DFT-LDA gives BiFe₂SbO₈ (space group Immm, orthorhombic) (remark: not the ground state; doubtful: it includes the strain energy of another functional's geometry) an alloy formation enthalpy from the Cmmm parent compounds FeBiO₄ and FeSbO₄ of 7.937 meV per atom.